When ZrTi2InB (P4/mmm) is calculated with DFT-r2SCAN, the interband ε2 at 3 eV is 18 and the interband ε2 at 5 eV is 13.

When La2Pt6GaSi (Pmmn) is calculated with DFT-r2SCAN, the density of states at the Fermi level is 0.46 per eV per atom.

When C10H8CdClN3S (P-1) is calculated with r2SCAN+rVV10, the shear modulus G is 5.6 GPa, the Young's modulus of elasticity is 15.0 GPa, the negative ratio of transverse to axial strain is 0.35, the density is 2.10 g cm⁻³, the bulk modulus is 15.6 GPa and the universal anisotropy index A^U is 3.5.

When NiFeAs (P4/nmm) is calculated with DFT-r2SCAN, the principal EFG component Vzz at the Fe site is 3.14 ×10²¹ V/m², the η of the EFG at Fe is 0.00, the principal EFG component Vzz at the Ni site is -1.62 ×10²¹ V/m², the η of the EFG at Ni is 0.00, the Ni quadrupolar coupling constant CQ (absolute value) is 6.35 MHz and the highest pure quadrupole resonance frequency of nickel is 3.17 MHz.